At the transition-state theory on optB88-vdW//r2SCAN+rVV10 (no better than guessing on published processes) level, the initial uptake of trichloro(cyclopentadienyl)hafnium after the inhibitor acetic acid (100 Pa; a layer with a one-molecule gap in each cell wherever it stays) on bare W(110) versus amorphous SiO2 with 4.1 OH per nm² (precursor at 10 Pa) (remark: r2SCAN+rVV10 missed its lab check on sticking probabilities; first steps on ideal surfaces, not a film's selectivity; one patch of a glass that a learned potential made; the limits are for a further step that takes 1 s or no time; the slab has a lower form; this approach missed its lab check on selectivity; uptake on SiO2 may be too low; uptake on W(110) is rough) shows a lower limit of the common logarithm of the W(110)-to-SiO₂ uptake-rate ratio at 150 °C of -34.6 and a log10(uptake rate on W(110) / uptake rate on SiO₂) at 150 °C, upper limit of -28.4.